First-principles data

[r2SCAN+rVV10, harmonic] SrLa4Zn5 (P4/mmm): ω_min at cell-doubling q-points (r2SCAN, negative if imaginary) = -15 1/cm, highest optical phonon frequency at the Gamma point calculated with r2SCAN without LO/TO splitting = 131 1/cm, lowest zone-center optical phonon frequency from r2SCAN (imaginary modes shown as negative) = 37 1/cm, ω_max (r2SCAN) = 133 1/cm, most negative vibrational frequency with the r2SCAN meta-GGA (0 if all frequencies are real) = -15 1/cm
[r²SCAN] Na2US3 (C2/m): average volume per atom = 23 Å³/atom
[r²SCAN] VMo3 (Fm-3m): bulk modulus B = 258 GPa
[r²SCAN] ordered NiGe0.75Si0.25 (P2_1/m): bulk modulus B = 156 GPa
[HSE06] NaZn2InTe4 (I-4): average volume per atom = 33 Å³/atom
[GGA-PBEsol] LaAuCd (P-62m): D_calc = 10.23 g/cm³, energy relative to competing phases = -30 meV atom⁻¹, Fermi-level density of states = 0.81 per eV per atom
[r²SCAN] A15 Nb3Si: relative spread of the superconducting gap over the Fermi surface (r2SCAN, with any SOC correction) = 45 %, r2SCAN London penetration depth λL in the clean limit, including any SOC correction = 79 nm, ξ_clean (r²SCAN, incl. spin-orbit coupling correction, if any) = 5 nm, electron–phonon coupling constant times mean square phonon energy (r2SCAN, including any spin–orbit correction) = 622 meV², α²F-weighted log-average phonon energy from r2SCAN, including any correction for SOC = 17.1 meV, defect-free depairing current density jdp = 332 MA/cm²
[r²SCAN] Ca2LaSi4 (Immm): net magnetization = 0.0 μB/atom